DFT results

## In₀.₇₅₆Ga₀.₂₄₄Sb (space group F4̄3m), statistically disordered mixed crystal
r2SCAN+rVV10 results
ΔEf: -0.2 eV per atom

## Zr₀.₅V₀.₅N (space group Fm3̄m), statistically disordered mixed crystal
DFT (r2SCAN) results
ΔEf: -1.6 eV per atom

## rhombohedral lithium tantalum niobium oxide Li₂TaNbO₆ (space group R3)
DFT (r2SCAN) results
ΔEf: -2.9 eV per atom

## monoclinic Zr₆C₃O₂ (space group C2/m)
DFT (r2SCAN) results
ΔEf: -1.7 eV per atom

## TiTeS (space group P3̄m1), statistically disordered mixed crystal
r2SCAN+rVV10 results
ΔEf: -1.2 eV per atom

## monoclinic hafnium zirconium carbide Hf₂Zr₂C₃ (space group C2/m)
DFT (r2SCAN) results
ΔEf: -0.9 eV per atom

## Sr₀.₃₇₅Ca₀.₆₂₅SnO₃ (space group Pnma), statistically disordered mixed crystal
DFT (r2SCAN) results
ΔEf: -2.5 eV per atom

## GaTe0.364S0.636 (space group P63/mmc), random alloy
r2SCAN+rVV10 results
ΔEf: -0.6 eV per atom

## SnTe₀.₁S₀.₉ (space group Pnma), statistically disordered mixed crystal
r2SCAN+rVV10 results
ΔEf: -0.5 eV per atom

## orthorhombic manganese uranium nitride MnU₂N₃ (space group Immm)
DFT (r2SCAN) results
ΔEf: -1.4 eV per atom

## Ti₀.₅₁₅Sn₀.₄₈₅Se₂ (space group P3̄m1), statistically disordered mixed crystal
r2SCAN+rVV10 results
ΔEf: -0.8 eV per atom

## monoclinic magnesium vanadium oxide Mg₂V₃O₈ (space group C2/m)
r2SCAN+U results
ΔEf: -2.6 eV per atom

## Ga₀.₃₆₇Al₀.₆₃₃N (space group P6₃mc), statistically disordered mixed crystal
DFT (r2SCAN) results
ΔEf: -1.3 eV per atom

## Ti₃Si₀.₂₁₄Ge₀.₇₈₆C₂ (space group P6₃/mmc), statistically disordered mixed crystal
DFT (r2SCAN) results
ΔEf: -0.9 eV per atom

## Rh₀.₅Co₀.₅Ga (space group Pm3̄m), statistically disordered mixed crystal
DFT (r2SCAN) results
ΔEf: -0.4 eV per atom

## NiCoMnSe3 (space group P21/m)
r2SCAN+rVV10 results
ΔEf: -0.4 eV per atom